According to r2SCAN, Ta in the symmetric tilt Σ3(112)/[1$\bar{1}$0] GB of fcc Cu (one solute per 0.63 nm² of boundary area) (remark: not checked against measurements) has an energy change on moving the solute from a substitutional site in bulk Cu to the free-surface site where cleavage leaves it of 0.43 eV.